Simulation summary

According to ωB97M-V/SMD//B3LYP-D4 with no outer waters, [Y(NH$_3$)(OH)(H$_2$O)$_6$]²⁺(aq) (eight-coordinate dodecahedral, singlet spin state) has an IAO partial charge of Y of 1.42 e, an intrinsic atomic orbital charge on the ammonia ligand of 0.19 e, an average IAO charge per water ligand of 0.16 e, a hydroxide ligand IAO charge of -0.59 e and a net atomic charge of the most positive H from IAO population analysis of 0.434 e.
At the ωB97M-V/SMD//B3LYP-D4 with no outer waters level, the aqueous [YF$_3$(OH)(H$_2$O)$_2$]⁻ ion (geometry: distorted octahedral, multiplicity: 1) shows an IAO partial charge of Y of 1.41 e, an average intrinsic atomic orbital (IAO) charge per F ligand of -0.68 e, an average IAO charge per water ligand of 0.14 e, a hydroxide ligand IAO charge of -0.64 e and a net atomic charge of the most positive H from IAO population analysis of 0.428 e.